First-principles data

Q: What does r2SCAN give for SnIn2Pd3La3 in Amm2?
A: The mean interband ε2 from 800 to 2500 nm is 30.